Ba4Ag2Ga in R-3m by r2SCAN meta-GGA => nearest neighbours (Ba–Ga) 3.42 Å, nearest neighbours (Ba–Ag) 3.45 Å